At the PBEsol level, in-plane diffusion of Ti in the Σ3 (112)/[1-10] symmetric tilt GB of BCC Mo (remark: the same calculation in r2SCAN missed its lab check) shows a migration barrier of the pair of substitutional Ti and a vacancy on Mo sites (along [1-10]) of 1.37 eV and a migration barrier of the pair of substitutional Ti and a vacancy on Mo sites (along [11-1]) of 1.23 eV.